Calculated properties

| Formula | Symmetry | Case | Theory | Remark | Result |
|---|---|---|---|---|---|
| Fe2NiPdAl4 | #123 | - | r2SCAN+rVV10 | - | net magnetic moment 0.11 μB per atom |
| tetragonal BaTiO3 | P4mm | - | G0W0 from r2SCAN, before the exciton | - | computed band gap by G0W0, before the exciton 3.51 eV |
| MnFeF6 | #15 | - | r2SCAN+U | - | bulk modulus 27 GPa |
| Cs2NiAs2 | #51 | - | HSE06 | - | computed least direct gap 1.80 eV; computed band gap with spin-orbit coupling 1.62 eV |
| Li2Mn(CO3)2(O2) | #2 | - | r2SCANh | - | computed least direct gap 2.35 eV; density 2.85 g/cm³ |
| AuZn2Bi | P4/mmm | - | r2SCAN+rVV10 | - | density 11.26 g/cm³; energy above competing phases 43 meV/atom; cohesive energy 2.54 eV/atom; states at Fermi level 0.31 per eV per atom |
| TaMn | #129 | (112) surface plane | r2SCAN | - | work function 3.85 eV |
| orthorhombic calcium manganite | - | (120) surface plane | r2SCAN | - | surface energy 1.52 J/m² |
| Cs4Bi3O2F15 | #25 | (100) surface plane | r2SCAN | perhaps lowered by a distortion | surface energy 0.08 J/m² |
| Ag2Ir2O5 | #12 | - | r2SCAN | - | formation energy -0.63 eV per atom |
| In9B | #162 | - | r2SCAN | - | net magnetic moment 0.00 μB per atom |
| CuAuTa2Se5 | #6 | - | r2SCAN+rVV10 | - | density 8.45 g/cm³; energy above competing phases 117 meV/atom; cohesive energy 4.83 eV/atom; states at Fermi level 0.23 per eV per atom |